Within DFT-LDA, a sheet of MoSe2 is found to have an ionization potential of 5.58 eV.

Within HSE06 hybrid DFT, IrCoSi₂ (iridium cobalt silicide) in No. 4 (remark: doubtful: the step to a band edge, which was taken from another method's bands, may not hold here) is found to have a calculated band gap of 0.00 eV.

Cr₃Ge₂ (chromium germanide) in No. 187 was studied in r2SCAN meta-GGA, where its lowest optical phonon at the zone centre (negative if imaginary) equals 113.0 cm⁻¹.

Within DFT-LDA, a sheet of GeBi₂Te₄ (+2% uniaxial strain along a shortest lattice vector) is found to have a calculated band gap of 0.16 eV.

HfSnS₃O in No. 8 (+3.6% uniaxial strain along [010]) was studied in r2SCAN meta-GGA, where its electron effective mass equals 0.42 m_e.

YLuO₃ (yttrium lutetium oxide) in No. 156 (-2% biaxial strain in the (0001) plane) was studied in DFT (PBE), where its hole mass (harmonic mean over directions) equals 0.897 m_e, its energy relative to the unstrained cell equals 10.19 meV/atom and its mean in-plane stress, positive in tension equals -6.014 GPa.

Sb₂Se₂Te in No. 166 was studied in PBE+D3(BJ), where its lowest optical phonon at the zone centre (negative if imaginary) equals 58.12 cm⁻¹.

Within DFT (PBEsol), Mg3CTe in Pm-3m (-1.2% biaxial strain in the (001) plane) is found to have a density of 4.044 g/cm³, a mean distance to the nearest neighbour of 2.394 Å, a shortest distance from Mg to its first shell of neighbours of 2.203 Å, a longest distance from Mg to its first shell of neighbours of 2.247 Å and a strain normal to the (001) plane of 0.791 %.